First-principles data

KAu5 in P6/mmm, (21-30) surface
functional: r²SCAN
vacuum work function: 3.86 eV

trigonal TaMo2 in No. 164, (01-12) surface plane
functional: r²SCAN
vacuum work function: 4.15 eV

BiGeO4 in I41/a, (110) surface
functional: r2SCAN+rVV10
vacuum work function: 6.39 eV

LiGa2 in Cmmm, (010) surface
functional: r²SCAN
vacuum work function: 3.81 eV

tetragonal ZrNb9 in No. 83, (312) surface plane
functional: r²SCAN
vacuum work function: 3.74 eV

tetragonal NdNi2Si2 in No. 139, (103) surface plane, treated as non-magnetic
functional: PBEsol
vacuum work function: 3.99 eV

orthorhombic Nb2Ni in No. 69, (113) surface plane, treated as non-magnetic
functional: r²SCAN
vacuum work function: 4.57 eV

orthorhombic LaMgSb2 in No. 57, (110) surface plane
functional: r2SCAN+rVV10
vacuum work function: 4.27 eV

tetragonal Sr7Bi3O2 in No. 139, (110) surface plane
functional: r2SCAN+rVV10
vacuum work function: 2.50 eV

trigonal CaSn5 in No. 164, (0001) surface plane
functional: r²SCAN
vacuum work function: 3.59 eV

rhombohedral Ca2Mg2Zn15 in No. 166, (10-11) surface plane
functional: r²SCAN
vacuum work function: 3.76 eV

NaPd3Hg5 in P4/nmm, (001) surface
functional: r²SCAN
vacuum work function: 3.05 eV

Mo3Si4 in I4/mmm, (103) surface
functional: r²SCAN
vacuum work function: 4.90 eV

YTcRu in Cmcm, (010) surface
functional: r²SCAN
vacuum work function: 3.01 eV

orthorhombic Ac2Te3S2 in No. 63, (010) surface plane
functional: r²SCAN
vacuum work function: 4.97 eV

orthorhombic YCuSi2 in No. 63, (061) surface plane
functional: r2SCAN+rVV10
vacuum work function: 4.14 eV

cubic NbW3 in No. 223, (111) surface plane
functional: r²SCAN
vacuum work function: 4.10 eV

LaRuB4 in Pbam, (010) surface
functional: r²SCAN
vacuum work function: 3.19 eV

Mo4ReSi3 in I4/mcm, (301) surface
functional: r²SCAN
vacuum work function: 4.56 eV

trigonal Mn3CoPd2 in No. 164, (10-12) surface plane
functional: r²SCAN
vacuum work function: 4.32 eV

K2CuZnSb2 in P-6m2, (11-23) surface
functional: r2SCAN+rVV10
vacuum work function: 3.70 eV

D019 Ti3In, (20-21) surface plane
functional: r²SCAN
vacuum work function: 4.14 eV

triclinic Rb2GeH2 in No. 2, (012) surface plane
functional: r²SCAN
vacuum work function: 2.06 eV

RePt2 in P-3m1, (01-11) surface
functional: r2SCAN+rVV10
vacuum work function: 5.46 eV

orthorhombic Na7Ca2Pd in No. 63, (101) surface plane
functional: r²SCAN
vacuum work function: 2.92 eV

B2 RuAl, (110) surface plane
functional: r²SCAN
vacuum work function: 4.77 eV

ScHf3Be4Ge4 in P-3m1, (01-14) surface
functional: PBEsol
vacuum work function: 4.34 eV

hexagonal YCu2Zn in No. 194, (10-13) surface plane
functional: r²SCAN
vacuum work function: 3.59 eV

orthorhombic Ba6Zn2Ga in No. 69, (010) surface plane
functional: r2SCAN+rVV10
vacuum work function: 2.58 eV

CaMnSb3 in Pbcm, (210) surface
functional: r²SCAN
vacuum work function: 4.13 eV

orthorhombic Ni4H3 in No. 65, (021) surface plane
functional: r²SCAN
vacuum work function: 5.20 eV

tetragonal Ta2IrB2 in No. 127, (211) surface plane
functional: r²SCAN
vacuum work function: 4.42 eV